Computed values

Calculations on CaMg3Se4 (Pm-3m) with MGGAC yield a hole effective mass (harmonic mean over directions) of 0.459 m_e.
With r2SCAN+SOC, we obtain for Cu2InAlS2Se2 (P1) (remark: doubtful: it includes the strain energy of another functional's geometry) a formation energy from the elements of -0.73 eV atom⁻¹.
Calculations on LaIrPt (P-6m2) with hybrid DFT (HSE06) yield a near-Fermi-level density of states (DOS, window half-width ≈ 0.2 eV) of 0.318 states/eV per atom and a mean carrier speed at the Fermi energy of 2.710 10⁵ m/s.
With DFT (r2SCAN), we obtain for LiSeAsS (Pm) an elastic Debye temperature θD of 278.4 K.
Calculations on Al4NP3 (P3m1) with MACE-MPA-0 (machine-learned potential) yield an elastic tensor component C44 of 37.70 GPa, a Poisson's ratio from the Hill-averaged bulk and shear moduli of 0.319, a Vickers hardness predicted by an empirical model of 6.324 GPa, a longitudinal sound velocity vl (polycrystalline) of 8.016 km/s, a transverse sound velocity vt of the polycrystalline aggregate of 4.134 km/s and an elastic Debye temperature θD of 523.9 K.
Calculations on Cd2ZnSeS2 (Cmc21) with Stillinger-Weber (force field) yield an atomic volume of 24.1 A^3/atom.
With SG4, we obtain for KLuPo2 (P63/mmc) a hole effective mass (harmonic mean over directions) of 0.257 m_e.
With HISS, we obtain for HfTa2 (P6/mmm) an atomic volume of 20.0 A^3/atom.